r2SCAN predicts that As4NiPd3TiZr2 (No. 6) has a Zr 4d orbital occupancy per atom of 3.1, an occupied Zr 4d band centre relative to EF of -2.93 eV, a Ti 3d orbital occupancy per atom of 2.9, an occupied Ti 3d band centre relative to EF of -2.25 eV, a Ni 3d orbital occupancy per atom of 8.9 and an occupied Ni 3d band centre relative to EF of -2.08 eV.
r2SCAN predicts that Al3NbPd2 (No. 123) has a Nb 4d orbital occupancy per atom of 4.4, an occupied Nb 4d band centre relative to EF of -2.19 eV, a Pd 4d orbital occupancy per atom of 9.4, an occupied Pd 4d band centre relative to EF of -4.12 eV, an Al 3p orbital occupancy per atom of 2.2 and an occupied Al 3p band centre relative to EF of -3.94 eV.